SOGGA11 gives MgIn2AlSn2 (space group Ibam) (remark: doubtful) an electronic DOS in a window of about ±0.4 eV centered on the Fermi energy of 0.339 states/eV per atom.
HSE06 gives Ti₂Ta₂Ru₂Co₃Ni₃ (space group No. 8) an electronic DOS in a window of about ±0.4 eV centered on the Fermi energy of 0.779 states/eV per atom.